Calculated properties

| Crystal | Case | Method | Remark | Quadrupole coupling C_Q of ⁶⁷Zn [MHz] |
|---|---|---|---|---|
| InGaZnO4 (amorphous) | Zn atom (bonded to 5 O; 3.44 Å from the defect) at interstitial H (charge -1; as H on metal; nearest metals Zn at 1.7 Å, Ga at 1.9 Å, In at 3.0 Å, In at 3.3 Å and Zn at 3.4 Å) | LAK on r2SCAN geometries | such values missed their lab check; a learned potential made the glass; usually not the lowest form at this charge | 21.8 |